DFT results

We ran LAK with a full core hole on r²SCAN geometries on an O atom (neighbours Ga at 1.85 Å (which has 4 O), Zn at 2.10 Å (4 O), Zn at 2.14 Å (5 O), In at 2.22 Å (4 O); 2.32 Å from the defect) at an O vacancy (charge 0; the missing O was bonded to 2 In, 1 Ga and 1 Zn; nearest metals In at 2.0 Å, In at 2.1 Å, Ga at 2.4 Å, Zn at 2.4 Å and In at 3.2 Å) in InGaZnO4 with an amorphous structure (1 eV smearing, energy calibration from the experimental ZnO peak position) (remark: not checked against measurements; a learned potential made the glass) and found that its peak absorption cross section at the oxygen K edge (1st peak out of 3) is 1.63 Mb, its O K-edge absorption cross section at the 2nd of 3 peaks is 0.49 Mb and its O K-edge absorption cross section at the 3rd of 3 peaks is 0.49 Mb.